InGaZnO4 (amorphous), Zn atom (bonded to 4 O; 3.71 Å from the defect) at an O vacancy holding one H (charge +1; as H on metal; the missing O was bonded to 2 In and 2 Zn; nearest metals In at 2.0 Å, Zn at 2.2 Å, Zn at 2.2 Å, In at 2.6 Å and Zn at 3.2 Å)
functional: r²SCAN
remark: not checked against measurements; a learned potential made the glass; without the cell's charged background, about 0.2 eV higher per unit of positive charge; with the core hole its sign may differ
initial-state Zn 1s binding-energy shift (relative to its element's mean in the defect-free film): -0.15 eV
initial-state Zn 1s binding-energy shift (relative to the same atom without the defect): 0.14 eV